First-principles data

compound	space group	functional	mean density of states in a window of roughly ±0.2 eV centred on EF [states/eV per atom]
CaPt3B2	P6/mmm, No. 191	MS-PBEl	0.268